First-principles data

palmierite-type Ba3Nb2O8, Hf replacing Ba (4-fold site), substituted fraction x = 1/6; PBEsol+DMFT; maximum long-time d-shell magnetic moment in the paramagnetic phase: 1.674 Bohr magnetons; instantaneous d-shell moment (maximum over sites): 2.029 Bohr magnetons
SnS2 (Fd-3m), Fe replacing Sn, with 6.25% iron; PBEsol+DMFT; maximum long-time d-shell magnetic moment in the paramagnetic phase: 2.220 Bohr magnetons; instantaneous d-shell moment (maximum over sites): 2.555 Bohr magnetons
D022 NbAl3, (100) slab, t_film = 3.8 Å; PBEsol+DMFT; maximum long-time d-shell magnetic moment in the paramagnetic phase: 0.245 Bohr magnetons; instantaneous d-shell moment (maximum over sites): 1.782 Bohr magnetons; mass enhancement m*/m: 1.080
Rb3MnH5 (I4/mcm), neutral vacancy on the H sublattice (1-fold site), 36-atom simulation cell; PBEsol+DMFT (remark: not the ground state); maximum long-time d-shell magnetic moment in the paramagnetic phase: 4.763 Bohr magnetons; instantaneous d-shell moment (maximum over sites): 4.790 Bohr magnetons
ZrTi2N3 (P-3m1), Mn substituting for Ti (site 1 of 2), 25% Mn; PBEsol+DMFT; maximum long-time d-shell magnetic moment in the paramagnetic phase: 1.849 Bohr magnetons; instantaneous d-shell moment (maximum over sites): 2.435 Bohr magnetons
FeRhPd (P4/nmm); PBEsol+DMFT; maximum long-time d-shell magnetic moment in the paramagnetic phase: 2.571 Bohr magnetons; instantaneous d-shell moment (maximum over sites): 2.823 Bohr magnetons
MnRuIrGe (F-43m), (110) slab, t_film = 4.2 Å; PBEsol+DMFT; maximum long-time d-shell magnetic moment in the paramagnetic phase: 3.850 Bohr magnetons; instantaneous d-shell moment (maximum over sites): 3.966 Bohr magnetons
MnTeMoO6 (P2_12_12), freestanding sheet, 2-layer-thick film; PBEsol+DMFT (remark: not the ground state); maximum long-time d-shell magnetic moment in the paramagnetic phase: 4.841 Bohr magnetons; instantaneous d-shell moment (maximum over sites): 4.857 Bohr magnetons
VMo4GeSi2 (I4/mcm); PBEsol+DMFT; maximum long-time d-shell magnetic moment in the paramagnetic phase: 0.192 Bohr magnetons; instantaneous d-shell moment (maximum over sites): 1.850 Bohr magnetons; mass enhancement m*/m: 1.151
NbReSe4 (Pm); PBEsol+DMFT; maximum long-time d-shell magnetic moment in the paramagnetic phase: 0.040 Bohr magnetons; instantaneous d-shell moment (maximum over sites): 1.687 Bohr magnetons
Fe13CoIr2 (P4/mmm); PBEsol+DMFT; maximum long-time d-shell magnetic moment in the paramagnetic phase: 2.220 Bohr magnetons; instantaneous d-shell moment (maximum over sites): 2.577 Bohr magnetons
Zr5RuCo4 (P4/mmm); PBEsol+DMFT; maximum long-time d-shell magnetic moment in the paramagnetic phase: 0.596 Bohr magnetons; instantaneous d-shell moment (maximum over sites): 1.537 Bohr magnetons; mass enhancement m*/m: 1.808
MnPt7 (I4/mmm); PBEsol+DMFT; maximum long-time d-shell magnetic moment in the paramagnetic phase: 4.192 Bohr magnetons; instantaneous d-shell moment (maximum over sites): 4.269 Bohr magnetons
BaMn3As3 (P63/m); PBEsol+DMFT; maximum long-time d-shell magnetic moment in the paramagnetic phase: 0.747 Bohr magnetons; instantaneous d-shell moment (maximum over sites): 2.121 Bohr magnetons; mass enhancement m*/m: 1.859
RuFeIrSi (F-43m), (110) slab, t_film = 4.2 Å; PBEsol+DMFT; maximum long-time d-shell magnetic moment in the paramagnetic phase: 2.817 Bohr magnetons; instantaneous d-shell moment (maximum over sites): 2.978 Bohr magnetons
CaMnIn5 (P4/mmm), neutral Ca vacancy, 28-atom cell; PBEsol+DMFT; maximum long-time d-shell magnetic moment in the paramagnetic phase: 3.373 Bohr magnetons; instantaneous d-shell moment (maximum over sites): 3.531 Bohr magnetons